Calculated properties

[hybrid DFT (HSE06)] Ti3MoC2As2 (P3m1): DOS near EF (about ±0.2 eV) = 0.193 states/eV per atom
[DFT (LDA)] BaIn2Ga2 (I4/mmm), under 4 GPa: DOS near EF (about ±0.2 eV) = 0.206 states/eV per atom
[WC] Ti3Ni (P4/mmm): DOS near EF (about ±0.2 eV) = 1.133 states/eV per atom, ⟨vF⟩ = 2.392 10⁵ m/s
[HISS] C49 HfGe2, +0.75% isotropic strain within the (001) plane: DOS near EF (about ±0.2 eV) = 0.240 states/eV per atom, E(ε) − E(0) = 1.367 meV/atom, mean biaxial stress (tension positive) = 1.759 GPa
[DFT-PBEsol] LaScNi2Sn2 (P-3m1), under 2 GPa: DOS near EF (about ±0.2 eV) = 0.478 states/eV per atom
[r2SCAN+SOC] LaCuGa2 (R-3m), lattice parameters set to LaAuGa2 values: DOS near EF (about ±0.2 eV) = 0.432 states/eV per atom, ⟨vF⟩ = 5.596 10⁵ m/s
[GW (G0W0@PBEsol)] CsCl-type PdLi (Pm-3m): DOS near EF (about ±0.2 eV) = 0.376 states/eV per atom, ⟨vF⟩ = 8.123 10⁵ m/s
[HISS+SOC] HfAgPtZn (I-4m2): DOS near EF (about ±0.2 eV) = 0.401 states/eV per atom, ⟨vF⟩ = 6.168 10⁵ m/s
[hybrid DFT (HSE06)] CaCu2SiAs (I4mm), lattice parameters set to CaPd2SiAs values: DOS near EF (about ±0.2 eV) = 0.176 states/eV per atom
[hybrid DFT (HSE06)] CoPdNi2 (R3m), +2.4% isotropic strain within the (0001) plane: DOS near EF (about ±0.2 eV) = 0.354 states/eV per atom, DOS spin polarization near EF = -29.43 %, largest on-site spin moment = 2.282 μB, E(ε) − E(0) = -54.41 meV/atom, mean biaxial stress (tension positive) = 4.332 GPa
[DFT-PBEsol] Sc3CPb (Pm-3m), lattice parameters set to Sc3BPb values: DOS near EF (about ±0.2 eV) = 0.557 states/eV per atom
[DFT (LDA)] BaMg4Ga2Si (P4/mmm): DOS near EF (about ±0.2 eV) = 0.331 states/eV per atom